First-principles data

crystal & space group & theory & crystal binding energy relative to isolated atoms [eV per atom] \\
\hline
Ba3BeN2Se & P4/mmm & AFQMC & 4.107 \\